At the HSEsol level, a film with its surfaces parallel to the (110) planes of As1 In1 (thickness ≈ 9 Å, Sb substituted for the outermost As) shows an E_vac − E_CBM of 3.66 eV.